Calculated properties

solid-phase Mn(C11H12N)(CO)3, molecular crystal, space group P-1, 2 formula units per primitive cell; rev-vdW-DF2 (remark: this method missed its lab check on differences between like compounds; melting and decomposition are ignored; this method overstates metal-organics' vapor pressures, on average over tenfold; this functional's sublimation energies depend on the pseudopotentials); log10 of the vapor pressure in Pa (25 °C) -2.8; log10 of the vapor pressure in Pa (75 °C) 0.0; log10 of the vapor pressure in Pa (125 °C) 2.0; log10 of the vapor pressure in Pa (175 °C) 3.6; sublimation temperature at a vapor pressure of 1 Torr 400 K
solid Bi(C7H14NS2)3 (C7H14NS2 has SMILES CCCCN(CC)C(=S)[S-]), molecular crystal, space group P-1, 2 formula units per primitive cell; r2SCAN+rVV10//rev-vdW-DF2 (remark: the same calculation in rev-vdW-DF2 missed its lab check on differences between like compounds; melting and decomposition are ignored; a very soft mode may overstate the entropy and pressure); log10 of the vapor pressure in Pa (25 °C) -22.6; log10 of the vapor pressure in Pa (350 °C) 0.7; log10 of the vapor pressure in Pa (400 °C) 2.3; log10 of the vapor pressure in Pa (450 °C) 3.7; sublimation temperature at a vapor pressure of 1 Torr 667 K
solid B3S3Br3 (SMILES BrB1SB(Br)SB(Br)S1), molecular crystal, space group P21/c, 4 formula units per primitive cell; rev-vdW-DF2 (remark: this method missed its lab check on differences between like compounds; melting and decomposition are ignored; this functional's sublimation energies depend on the pseudopotentials); log10 of the vapor pressure in Pa (25 °C) -1.2; log10 of the vapor pressure in Pa (50 °C) 0.0; log10 of the vapor pressure in Pa (100 °C) 2.0; log10 of the vapor pressure in Pa (150 °C) 3.5; sublimation temperature at a vapor pressure of 1 Torr 377 K
solid In(tBu)3, molecular crystal, space group P21/c, 4 formula units per primitive cell; rev-vdW-DF2 (remark: this method missed its lab check on differences between like compounds; melting and decomposition are ignored; this method overstates metal-organics' vapor pressures, on average over tenfold; a very soft mode may overstate the entropy and pressure; this functional's sublimation energies depend on the pseudopotentials); log10 of the vapor pressure in Pa (0 °C) -0.3; log10 of the vapor pressure in Pa (25 °C) 1.2; log10 of the vapor pressure in Pa (50 °C) 2.4; log10 of the vapor pressure in Pa (100 °C) 4.4; sublimation temperature at a vapor pressure of 1 Torr 317 K
solid Lu(C2H12B2N)3(thf) (C2H12B2N has SMILES [BH3-][N+]([BH3-])(C)C), molecular crystal, space group P21/c, 4 formula units per primitive cell; r2SCAN-D4//rev-vdW-DF2 (remark: the same calculation in rev-vdW-DF2 missed its lab check on differences between like compounds; melting and decomposition are ignored; this method overstates metal-organics' vapor pressures, on average over tenfold); log10 of the vapor pressure in Pa (25 °C) -4.7; log10 of the vapor pressure in Pa (200 °C) 3.6; log10 of the vapor pressure in Pa (250 °C) 4.9; log10 of the vapor pressure in Pa (300 °C) 6.0; sublimation temperature at a vapor pressure of 1 Torr 429 K
solid In2(C4H7O3)2(Me)4 (C4H7O3 has SMILES COC(=O)C(C)[O-]), molecular crystal, space group P1, 1 formula unit per primitive cell; rev-vdW-DF2 (remark: this method missed its lab check on differences between like compounds; melting and decomposition are ignored; this method overstates metal-organics' vapor pressures, on average over tenfold; a very soft mode may overstate the entropy and pressure; this functional's sublimation energies depend on the pseudopotentials); log10 of the vapor pressure in Pa (25 °C) -0.5; log10 of the vapor pressure in Pa (75 °C) 2.4; log10 of the vapor pressure in Pa (125 °C) 4.6; sublimation temperature at a vapor pressure of 1 Torr 342 K
solid Pd(C8H5F3NO)2 (C8H5F3NO has SMILES [O-]C(=Cc1ccccn1)C(F)(F)F), molecular crystal, space group P-1, 2 formula units per primitive cell; PBE0-D4//rev-vdW-DF2 (remark: the same calculation in rev-vdW-DF2 missed its lab check on differences between like compounds; melting and decomposition are ignored; this method overstates metal-organics' vapor pressures, on average over tenfold; a very soft mode may overstate the entropy and pressure); log10 of the vapor pressure in Pa (25 °C) -6.0; log10 of the vapor pressure in Pa (150 °C) 1.2; log10 of the vapor pressure in Pa (200 °C) 2.9; log10 of the vapor pressure in Pa (250 °C) 4.3; sublimation temperature at a vapor pressure of 1 Torr 449 K
solid Re(C5H4NO)(CO)4 (C5H4NO has SMILES [O-]C=C1C=CC=N1), molecular crystal, space group P21/c, 4 formula units per primitive cell; rev-vdW-DF2 (remark: this method missed its lab check on differences between like compounds; melting and decomposition are ignored; this method overstates metal-organics' vapor pressures, on average over tenfold; a free molecule wasn't fully relaxed; this functional's sublimation energies depend on the pseudopotentials); log10 of the vapor pressure in Pa (0 °C) 0.1; log10 of the vapor pressure in Pa (25 °C) 1.5; log10 of the vapor pressure in Pa (50 °C) 2.6; log10 of the vapor pressure in Pa (100 °C) 4.4; sublimation temperature at a vapor pressure of 1 Torr 312 K
solid Pt(cod)(Me)Br, molecular crystal, space group P212121, 4 formula units per primitive cell; PBE0-D4//rev-vdW-DF2 (remark: the same calculation in rev-vdW-DF2 missed its lab check on differences between like compounds; melting and decomposition are ignored; this method overstates metal-organics' vapor pressures, on average over tenfold); log10 of the vapor pressure in Pa (25 °C) -2.9; log10 of the vapor pressure in Pa (125 °C) 1.6; log10 of the vapor pressure in Pa (175 °C) 3.1; log10 of the vapor pressure in Pa (225 °C) 4.3; sublimation temperature at a vapor pressure of 1 Torr 414 K
solid Pt(C10H5F7NO)2 (C10H5F7NO has SMILES [O-]C(=Cc1ccccn1)C(F)(F)C(F)(F)C(F)(F)F), molecular crystal, space group P21/c, 2 formula units per primitive cell, hypothetical packing copied from the Pd analogue; r2SCAN-D4//rev-vdW-DF2 (remark: the same calculation in rev-vdW-DF2 missed its lab check on differences between like compounds; melting and decomposition are ignored; this method overstates metal-organics' vapor pressures, on average over tenfold; a very soft mode may overstate the entropy and pressure); log10 of the vapor pressure in Pa (25 °C) -8.3; log10 of the vapor pressure in Pa (175 °C) 0.6; log10 of the vapor pressure in Pa (225 °C) 2.4; log10 of the vapor pressure in Pa (275 °C) 3.8; sublimation temperature at a vapor pressure of 1 Torr 490 K
solid CdBr2, layered structure, space group P63mc, 2 formula units per primitive cell; rev-vdW-DF2 (remark: this method missed its lab check on differences between like compounds; melting and decomposition are ignored; this functional's sublimation energies depend on the pseudopotentials); log10 of the vapor pressure in Pa (25 °C) -12.4; log10 of the vapor pressure in Pa (350 °C) 1.1; log10 of the vapor pressure in Pa (400 °C) 2.0; log10 of the vapor pressure in Pa (450 °C) 2.8; sublimation temperature at a vapor pressure of 1 Torr 679 K
solid Al2(C6H14NO)2(Me)4 (C6H14NO has SMILES CC(C)N([O-])C(C)C), molecular crystal, space group P-1, 1 formula unit per primitive cell; r2SCAN+rVV10//rev-vdW-DF2 (remark: the same calculation in rev-vdW-DF2 missed its lab check on differences between like compounds; melting and decomposition are ignored; a very soft mode may overstate the entropy and pressure); log10 of the vapor pressure in Pa (25 °C) -5.0; log10 of the vapor pressure in Pa (125 °C) 0.6; log10 of the vapor pressure in Pa (175 °C) 2.5; log10 of the vapor pressure in Pa (225 °C) 4.0; sublimation temperature at a vapor pressure of 1 Torr 437 K
solid Mn(C7H11)(PMe3)(CO)2 (C7H11 has SMILES C=C(C)[CH-]C(=C)C), molecular crystal, space group Pnma, 4 formula units per primitive cell; rev-vdW-DF2 (remark: this method missed its lab check on differences between like compounds; melting and decomposition are ignored; this method overstates metal-organics' vapor pressures, on average over tenfold; a very soft mode may overstate the entropy and pressure; this functional's sublimation energies depend on the pseudopotentials); log10 of the vapor pressure in Pa (25 °C) -1.7; log10 of the vapor pressure in Pa (50 °C) -0.3; log10 of the vapor pressure in Pa (100 °C) 2.0; log10 of the vapor pressure in Pa (150 °C) 3.8; sublimation temperature at a vapor pressure of 1 Torr 376 K
solid Fe(C7H4F6P)2, molecular crystal, space group C2/c, 2 formula units per primitive cell; PBE0-D4//rev-vdW-DF2 (remark: the same calculation in rev-vdW-DF2 missed its lab check on differences between like compounds; melting and decomposition are ignored; this method overstates metal-organics' vapor pressures, on average over tenfold); log10 of the vapor pressure in Pa (25 °C) 1.0; log10 of the vapor pressure in Pa (50 °C) 2.2; log10 of the vapor pressure in Pa (100 °C) 4.3; log10 of the vapor pressure in Pa (150 °C) 5.8; sublimation temperature at a vapor pressure of 1 Torr 321 K
solid Re(C5HMe4)O3 (C5HMe4 has SMILES Cc1c(C)c(C)[cH-]c1C), molecular crystal, space group P21/c; PBE0-D4//rev-vdW-DF2 (remark: the same calculation in rev-vdW-DF2 missed its lab check on differences between like compounds; melting and decomposition are ignored; this method overstates metal-organics' vapor pressures, on average over tenfold); log10 of the vapor pressure in Pa (25 °C) -3.4; log10 of the vapor pressure in Pa (125 °C) 1.6; log10 of the vapor pressure in Pa (175 °C) 3.2; log10 of the vapor pressure in Pa (225 °C) 4.5; sublimation temperature at a vapor pressure of 1 Torr 413 K
solid C3H9BF3P (SMILES C[P+](C)(C)[B-](F)(F)F), molecular crystal, space group P21/m, 2 formula units per primitive cell; rev-vdW-DF2 (remark: this method missed its lab check on differences between like compounds; melting and decomposition are ignored; this functional's sublimation energies depend on the pseudopotentials); log10 of the vapor pressure in Pa (25 °C) -0.8; log10 of the vapor pressure in Pa (50 °C) 0.5; log10 of the vapor pressure in Pa (100 °C) 2.5; log10 of the vapor pressure in Pa (150 °C) 4.0; sublimation temperature at a vapor pressure of 1 Torr 364 K